scandium yttrium oxide ScYO₃ in C2/m, (100) surface, 17.5 Å slab by DFT-PBEsol → average nearest-neighbor distance 2.107 Å, film thickness measured between the outermost atomic centers 15.92 Å, smallest interatomic separation 1.959 Å